Computed values

monoclinic Sc3Co2Si4(010) (C2/m) (7.8 Å film) was studied in DFT (LDA) (remark: doubtful: it includes the strain energy of another functional's geometry), where its surface energy per unit area equals 2.31 J m-2. Within r2SCAN+D3(BJ), Ge substituting for P (site 4 of 8) in Ga5Al3P8 (Cm) (1 in 16) (remark: doubtful: the moment doesn't fit the electron count, so bands are partly filled on this k-mesh) is found to have a total spin moment per cell of 0.555 μB and a highest spin magnetic moment among all atomic sites of 0.117 μB. Within WC, the Pt_Ge defect in hexagonal GeO2 (1 in 9) (remark: doubtful) is found to have a calculated max. energy gap near EF of 1.293 eV. As measured, undoped GeO2 (hexagonal, quartz type, P3121) has a band gap of 6.6 eV. Br substituting for Se in BeAg2GeSe4 (I-4) (1 in 16) was studied in r2SCAN+D3(BJ)-ATM (remark: doubtful: it includes the strain energy of another functional's geometry), where its energy of substitution equals 0.34 eV. Within DFT (LDA), Si4SOSe6 (Cm) (remark: doubtful: it includes the strain energy of another functional's geometry) is found to have an energy relative to the composition-weighted average of Si2SSe3 and Si2OSe3 in their C2/m forms of -3.105 meV/atom. As substituting for O (next to 1 V) in ZrV2O7 (Pa-3) (1 in 28) was studied in vdW-DF-cx, where its total spin moment per cell equals 1 μB and its highest spin magnetic moment among all atomic sites equals 0.718 μB. monoclinic HfNi2Te3(001) (C2/m) (7.1 Å film) was studied in r2SCAN+rVV10, where its average DOS within approximately ±0.2 eV of the Fermi level equals 0.751 states/eV per atom. The (10-11) surface of MgIn6Sn2 (P-3m1) (8.2 Å film) was studied in DFT-PBEsol, where its surface energy per unit area equals 0.48 J m-2. rhombohedral Ta2AlC(11-20) (R3m) (9.2 Å film) was studied in DFT-r2SCAN, where its vacuum work function equals 3.70 eV. Within DFT (LDA), orthorhombic ZrPt4Pd(010) (Cmcm) (11.9 Å film) is found to have an average DOS within approximately ±0.2 eV of the Fermi level of 0.751 states/eV per atom. PtNiS4 (P-1) was studied in DFT (LDA), where its average DOS within approximately ±0.4 eV of the Fermi level equals 0.350 states/eV per atom. rhombohedral Ir4Rh (R-3m) was studied in DFT-PBEsol, where its average volume per atom equals 13.9 Å3/atom. tetragonal Ti5Se4 (I4/m) was studied in v2-sregTM, where its average DOS within approximately ±0.4 eV of the Fermi level equals 0.775 states/eV per atom. Within r2SCAN+SOC, trigonal Cs2TcF6(11-20) (P-3m1) (12.4 Å film) (remark: doubtful: the average over energy may be far from the value at the Fermi level itself, and can even change the other way) is found to have an average DOS within approximately ±0.2 eV of the Fermi level of 1.543 states/eV per atom. Within DFT-HSE06, KTlLiRhF6 (F-43m) is found to have a CBM effective mass of 1.87 m_e. Within BEEF-vdW, the (111) surface of Ti6Al2C (Fm-3m) (4.7 Å film) is found to have an average DOS within approximately ±0.2 eV of the Fermi level of 1.063 states/eV per atom, a spin polarisation near the Fermi level of 9.43 % and a highest spin magnetic moment among all atomic sites of 0.638 μB.